{"formula": "layered hexagonal (held flat) GaN with Mg on 16.7% of the cation sites and Ta on 8.33% of the cation sites", "case": "stress-free, one quasi-random Ga36Mg8Ta4N48 cell", "xc": "DFT-LDA", "remark": "not checked against measurements", "lattice constant a [Å]": 3.362, "lattice constant c [Å]": 4.508}
{"formula": "Tb-substituted polar orthorhombic Hf0.5Zr0.5O2 with Tb on 6.25% of cation sites and 1.56% of the O sites vacant to compensate it", "case": "stress-free, one quasi-random Hf15Zr15Tb2O63 cell", "xc": "DFT (PBEsol)", "remark": "not checked against measurements", "lattice constant a [Å]": 5.258, "lattice constant b [Å]": 5.052, "lattice constant c [Å]": 5.086}
{"formula": "h-BN-like bulk AlN (layers kept flat) with 25 cat.% Y filling consecutive basal planes one at a time", "case": "stress-free, Al36Y12N48 cell", "xc": "DFT (PBEsol)", "remark": "not checked against measurements", "lattice constant a [Å]": 3.590, "lattice constant c [Å]": 4.256}
{"formula": "sodium and gallium co-doped ZnO, rocksalt phase, at 16.7% and 16.7% of the cation sites, respectively", "case": "stress-free, one quasi-random Zn32Na8Ga8O48 cell", "xc": "DFT (PBEsol)", "remark": "not checked against measurements", "lattice constant a [Å]": 4.291}